Computed values

According to r2SCAN+U, Bi2CuO4 in P4/ncc has an E_form of -1.24 eV/atom. According to r2SCAN+rVV10, Cu2HgSnTe2S2 in C2 has an E_form of -0.26 eV/atom. According to r2SCAN, FeAlGe in Fddd has an E_form of -0.03 eV/atom. According to r2SCAN+U, V9O22 in P-1 has an E_form of -2.28 eV/atom. At the r2SCAN level, BaYTl2 in Amm2 (no spin) shows an E_form of -0.37 eV/atom. According to r2SCAN, CoRu3 in P-6m2 has an E_form of 0.11 eV/atom. According to OFR2, MnAl2Si in P63/mmc has an E_form of -0.27 eV/atom. According to r2SCAN+rVV10, CaGeTe2 in P4/mmm (no spin) has an E_form of -0.92 eV/atom. According to r2SCAN+U, SrV8O20 in P1 has an E_form of -2.44 eV/atom. According to r2SCAN, FeGaAl in I4mm has an E_form of -0.12 eV/atom. At the r2SCAN level, ThPt in Cmcm shows an E_form of -1.31 eV/atom. According to r2SCAN, NbNiSi in Pnma has an E_form of -0.76 eV/atom.